First-principles data

Formula & Symmetry & System & Theory & Result \\
\hline
tetragonal Ga$_4$GeSb$_2$Se & I$\bar{4}$2m, no. 121 & - & AMSET without the carriers' screening of phonons (r2SCAN's bands fitted to HSE06's, with spin-orbit coupling) & p-type carrier mobility at 600 K computed with AMSET 132 cm2/V·s; peak thermoelectric power factor (PF) for holes calculated with AMSET at 600 K 34.4 μW/(cm K²); Seebeck coefficient calculated with AMSET at 600 K and a hole concentration of 10¹⁹ cm⁻³ 337 μV K⁻¹; peak p-type ZT at 600 K with an assumed lattice thermal conductivity 1.04; second-best-axis μ$_p$ at 600 K computed with AMSET 132 cm2/V·s; polar optical phonon scattering rate of holes in the pure crystal at 600 K 26.8 per ps \\
zincblende BeSe & F$\bar{4}$3m, no. 216 & - & AMSET without the carriers' screening of phonons (r2SCAN's bands fitted to HSE06's, with spin-orbit coupling) & p-type carrier mobility at 600 K computed with AMSET 44 cm2/V·s; peak thermoelectric power factor (PF) for holes calculated with AMSET at 600 K 15.3 μW/(cm K²); Seebeck coefficient calculated with AMSET at 600 K and a hole concentration of 10¹⁹ cm⁻³ 376 μV K⁻¹; peak p-type ZT at 600 K with an assumed lattice thermal conductivity 0.56; second-best-axis μ$_p$ at 600 K computed with AMSET 44 cm2/V·s; polar optical phonon scattering rate of holes in the pure crystal at 600 K 58.6 per ps \\
tetragonal Cu$_2$HgSiS$_4$ & I$\bar{4}$2m, no. 121 & temperature: 600, carriers: holes, doping: 19 & AMSET, without screening, in r2SCAN with spin-orbit coupling & p-type carrier mobility at 600 K computed with AMSET 5 cm2/V·s; Seebeck coefficient calculated with AMSET at 600 K and a hole concentration of 10¹⁹ cm⁻³ 552 μV K⁻¹; peak thermoelectric power factor (PF) for holes calculated with AMSET at 600 K 19.3 μW/(cm K²) \\
tetragonal CuGa$_3$P$_2$Se$_2$ & P$\bar{4}$m2, no. 115 & temperature: 600, carriers: holes, doping: 19 & AMSET, without screening, in r2SCAN & p-type carrier mobility at 600 K computed with AMSET 20 cm2/V·s; Seebeck coefficient calculated with AMSET at 600 K and a hole concentration of 10¹⁹ cm⁻³ 487 μV K⁻¹; peak thermoelectric power factor (PF) for holes calculated with AMSET at 600 K 27.0 μW/(cm K²) \\
orthorhombic Ag$_2$PdO$_2$ & Immm, no. 71 & - & AMSET without the carriers' screening of phonons (r2SCAN's bands fitted to HSE06's, with spin-orbit coupling) & p-type carrier mobility at 600 K computed with AMSET 9 cm2/V·s; peak thermoelectric power factor (PF) for holes calculated with AMSET at 600 K 11.7 μW/(cm K²); Seebeck coefficient calculated with AMSET at 600 K and a hole concentration of 10¹⁹ cm⁻³ 467 μV K⁻¹; peak p-type ZT at 600 K with an assumed lattice thermal conductivity 0.53; second-best-axis μ$_p$ at 600 K computed with AMSET 7 cm2/V·s; polar optical phonon scattering rate of holes in the pure crystal at 600 K 225.9 per ps \\
Zn2SiSe4 & I-42m & - & AMSET without the carriers' screening of phonons (r2SCAN's bands fitted to HSE06's, with spin-orbit coupling) & p-type carrier mobility at 600 K computed with AMSET 5 cm2/V·s; peak thermoelectric power factor (PF) for holes calculated with AMSET at 600 K 14.4 μW/(cm K²); Seebeck coefficient calculated with AMSET at 600 K and a hole concentration of 10¹⁹ cm⁻³ 551 μV K⁻¹; peak p-type ZT at 600 K with an assumed lattice thermal conductivity 0.63; second-best-axis μ$_p$ at 600 K computed with AMSET 4 cm2/V·s; polar optical phonon scattering rate of holes in the pure crystal at 600 K 239.5 per ps \\
orthorhombic RbSb & P2$_1$2$_1$2$_1$, no. 19 & - & AMSET without the carriers' screening of phonons (r2SCAN's bands fitted to HSE06's, with spin-orbit coupling) & p-type carrier mobility at 600 K computed with AMSET 2 cm2/V·s; peak thermoelectric power factor (PF) for holes calculated with AMSET at 600 K 4.7 μW/(cm K²); Seebeck coefficient calculated with AMSET at 600 K and a hole concentration of 10¹⁹ cm⁻³ 477 μV K⁻¹; peak p-type ZT at 600 K with an assumed lattice thermal conductivity 0.22; second-best-axis μ$_p$ at 600 K computed with AMSET 1 cm2/V·s; polar optical phonon scattering rate of holes in the pure crystal at 600 K 483.5 per ps \\
tetragonal MgCdSn$_2$P$_4$ & I$\bar{4}$, no. 82 & - & AMSET without the carriers' screening of phonons (r2SCAN's bands fitted to HSE06's, with spin-orbit coupling) & p-type carrier mobility at 600 K computed with AMSET 40 cm2/V·s; peak thermoelectric power factor (PF) for holes calculated with AMSET at 600 K 34.8 μW/(cm K²); Seebeck coefficient calculated with AMSET at 600 K and a hole concentration of 10¹⁹ cm⁻³ 441 μV K⁻¹; peak p-type ZT at 600 K with an assumed lattice thermal conductivity 1.03; second-best-axis μ$_p$ at 600 K computed with AMSET 39 cm2/V·s; polar optical phonon scattering rate of holes in the pure crystal at 600 K 63.3 per ps \\
tetragonal CuCd$_2$AlS$_4$ & I$\bar{4}$, no. 82 & temperature: 600, bands: hse06, carriers: holes, doping: 19 & AMSET without the carriers' screening of phonons (r2SCAN's bands fitted to HSE06's, with spin-orbit coupling) & p-type carrier mobility at 600 K computed with AMSET 4 cm2/V·s; second-best-axis μ$_p$ at 600 K computed with AMSET 5 cm2/V·s; Fröhlich scattering fraction for holes in the impurity-free crystal at 600 K 95 %; polar optical phonon scattering rate of holes in the pure crystal at 600 K 255.0 per ps; hole mobility at p = 10¹⁹ cm⁻³ and 600 K (AMSET) 4 cm2/V·s; electrical conductivity σ computed with AMSET for 10¹⁹ cm⁻³ hole doping at 600 K 6 S/cm \\
orthorhombic AgMg$_2$GaS$_4$ & Pmn2$_1$, no. 31 & temperature: 600, bands: hse06, carriers: holes, doping: 19 & AMSET without the carriers' screening of phonons (r2SCAN's bands fitted to HSE06's, with spin-orbit coupling) & p-type carrier mobility at 600 K computed with AMSET 1 cm2/V·s; second-best-axis μ$_p$ at 600 K computed with AMSET 1 cm2/V·s; Fröhlich scattering fraction for holes in the impurity-free crystal at 600 K 88 %; polar optical phonon scattering rate of holes in the pure crystal at 600 K 465.1 per ps; hole mobility at p = 10¹⁹ cm⁻³ and 600 K (AMSET) 1 cm2/V·s; electrical conductivity σ computed with AMSET for 10¹⁹ cm⁻³ hole doping at 600 K 1 S/cm \\
monoclinic Na$_3$BP$_2$ & P2$_1$/c, no. 14 & - & AMSET without the carriers' screening of phonons (r2SCAN's bands fitted to HSE06's, with spin-orbit coupling) & p-type carrier mobility at 600 K computed with AMSET 2 cm2/V·s; peak thermoelectric power factor (PF) for holes calculated with AMSET at 600 K 1.8 μW/(cm K²); Seebeck coefficient calculated with AMSET at 600 K and a hole concentration of 10¹⁹ cm⁻³ 431 μV K⁻¹; peak p-type ZT at 600 K with an assumed lattice thermal conductivity 0.10; second-best-axis μ$_p$ at 600 K computed with AMSET 2 cm2/V·s; polar optical phonon scattering rate of holes in the pure crystal at 600 K 619.5 per ps \\
TlIn5S6 & P21/m & - & AMSET without the carriers' screening of phonons (r2SCAN's bands fitted to HSE06's, with spin-orbit coupling) & p-type carrier mobility at 600 K computed with AMSET 12 cm2/V·s; peak thermoelectric power factor (PF) for holes calculated with AMSET at 600 K 2.6 μW/(cm K²); Seebeck coefficient calculated with AMSET at 600 K and a hole concentration of 10¹⁹ cm⁻³ 305 μV K⁻¹; peak p-type ZT at 600 K with an assumed lattice thermal conductivity 0.15; second-best-axis μ$_p$ at 600 K computed with AMSET 15 cm2/V·s; polar optical phonon scattering rate of holes in the pure crystal at 600 K 272.7 per ps \\
rhombohedral HgZnSeS & R3m, no. 160 & - & AMSET without the carriers' screening of phonons (r2SCAN's bands fitted to HSE06's, with spin-orbit coupling) & p-type carrier mobility at 600 K computed with AMSET 11 cm2/V·s; peak thermoelectric power factor (PF) for holes calculated with AMSET at 600 K 13.8 μW/(cm K²); Seebeck coefficient calculated with AMSET at 600 K and a hole concentration of 10¹⁹ cm⁻³ 426 μV K⁻¹; peak p-type ZT at 600 K with an assumed lattice thermal conductivity 0.45; second-best-axis μ$_p$ at 600 K computed with AMSET 13 cm2/V·s; polar optical phonon scattering rate of holes in the pure crystal at 600 K 210.9 per ps \\
tetragonal Si$_2$BP & I$\bar{4}$2d, no. 122 & - & AMSET without the carriers' screening of phonons (r2SCAN's bands fitted to HSE06's, with spin-orbit coupling) & p-type carrier mobility at 600 K computed with AMSET 241 cm2/V·s; peak thermoelectric power factor (PF) for holes calculated with AMSET at 600 K 62.5 μW/(cm K²); Seebeck coefficient calculated with AMSET at 600 K and a hole concentration of 10¹⁹ cm⁻³ 399 μV K⁻¹; peak p-type ZT at 600 K with an assumed lattice thermal conductivity 1.51; second-best-axis μ$_p$ at 600 K computed with AMSET 252 cm2/V·s; polar optical phonon scattering rate of holes in the pure crystal at 600 K 13.3 per ps \\
rhombohedral ZnInSbTe & R3m, no. 160 & - & AMSET without the carriers' screening of phonons (r2SCAN's bands fitted to HSE06's, with spin-orbit coupling) & p-type carrier mobility at 600 K computed with AMSET 137 cm2/V·s; peak thermoelectric power factor (PF) for holes calculated with AMSET at 600 K 13.2 μW/(cm K²); Seebeck coefficient calculated with AMSET at 600 K and a hole concentration of 10¹⁹ cm⁻³ 245 μV K⁻¹; peak p-type ZT at 600 K with an assumed lattice thermal conductivity 0.44; second-best-axis μ$_p$ at 600 K computed with AMSET 193 cm2/V·s; polar optical phonon scattering rate of holes in the pure crystal at 600 K 42.4 per ps \\
monoclinic Sr$_3$Al$_2$As$_4$ & C2/c, no. 15 & - & AMSET without the carriers' screening of phonons (r2SCAN's bands fitted to HSE06's, with spin-orbit coupling) & p-type carrier mobility at 600 K computed with AMSET 23 cm2/V·s; peak thermoelectric power factor (PF) for holes calculated with AMSET at 600 K 3.8 μW/(cm K²); Seebeck coefficient calculated with AMSET at 600 K and a hole concentration of 10¹⁹ cm⁻³ 283 μV K⁻¹; peak p-type ZT at 600 K with an assumed lattice thermal conductivity 0.20; second-best-axis μ$_p$ at 600 K computed with AMSET 13 cm2/V·s; polar optical phonon scattering rate of holes in the pure crystal at 600 K 171.6 per ps \\
rhombohedral RbBiTe$_2$ & R$\bar{3}$m, no. 166 & - & AMSET without the carriers' screening of phonons (r2SCAN's bands fitted to HSE06's, with spin-orbit coupling) & p-type carrier mobility at 600 K computed with AMSET 2 cm2/V·s; peak thermoelectric power factor (PF) for holes calculated with AMSET at 600 K 5.4 μW/(cm K²); Seebeck coefficient calculated with AMSET at 600 K and a hole concentration of 10¹⁹ cm⁻³ 517 μV K⁻¹; peak p-type ZT at 600 K with an assumed lattice thermal conductivity 0.28; second-best-axis μ$_p$ at 600 K computed with AMSET 3 cm2/V·s; polar optical phonon scattering rate of holes in the pure crystal at 600 K 485.9 per ps \\
CdInPS & R3m & - & AMSET without the carriers' screening of phonons (r2SCAN's bands fitted to HSE06's, with spin-orbit coupling) & p-type carrier mobility at 600 K computed with AMSET 23 cm2/V·s; peak thermoelectric power factor (PF) for holes calculated with AMSET at 600 K 13.6 μW/(cm K²); Seebeck coefficient calculated with AMSET at 600 K and a hole concentration of 10¹⁹ cm⁻³ 386 μV K⁻¹; peak p-type ZT at 600 K with an assumed lattice thermal conductivity 0.49; second-best-axis μ$_p$ at 600 K computed with AMSET 32 cm2/V·s; polar optical phonon scattering rate of holes in the pure crystal at 600 K 115.2 per ps \\
orthorhombic Lu$_2$Se$_2$S & Immm, no. 71 & - & AMSET without the carriers' screening of phonons (r2SCAN's bands fitted to HSE06's, with spin-orbit coupling) & p-type carrier mobility at 600 K computed with AMSET 17 cm2/V·s; peak thermoelectric power factor (PF) for holes calculated with AMSET at 600 K 4.0 μW/(cm K²); Seebeck coefficient calculated with AMSET at 600 K and a hole concentration of 10¹⁹ cm⁻³ 283 μV K⁻¹; peak p-type ZT at 600 K with an assumed lattice thermal conductivity 0.16; second-best-axis μ$_p$ at 600 K computed with AMSET 13 cm2/V·s; polar optical phonon scattering rate of holes in the pure crystal at 600 K 220.7 per ps \\